Compound & Symmetry & Case & measured & Method & Computed bandgap energy [eV] \\
\hline
Cd₂MgS₃ & #186 & - & - & HSE06@PBE & 2.57 \\
HgClI & P-4m2 & - & - & HSE06@PBE & 1.67 \\
SSeSn₄Te₂ & #6 & in the Ge₄SSeTe₂ lattice & - & rev-vdW-DF2 & 0.00 \\
AgCLiSe₃ & #9 & at 1.5 GPa & - & PBE & 0.72 \\
2H-CuAlO2 & P63/mmc & - & - & WC & 1.91 \\
BGaP₂ & #115 & at 20 GPa & - & PBEsol & 0.00 \\
In5Al3N4P4 & P3m1 & +1% biaxial strain in the (0001) plane & - & LDA & 0.00 \\
BiNa₂O₆Sb & #146 & -0.5% isotropic strain within the (0001) plane & - & PBE0@PBE & 4.00 \\
PtS₄V & #10 & - & - & LDA (VWN) & 0.00 \\
YNbO4 & P-4m2 & - & YNbO4 (C2/c): optical gap = 4.3 eV (luminescence excitation spectrum) & PBEsol & 1.66 \\
Mo₂TaW₃ & #8 & -3% uniaxial deformation along [010] & - & PBEsol & 0.00 \\
MgSnO2 & P4mm & - & - & rVV10 & 1.53 \\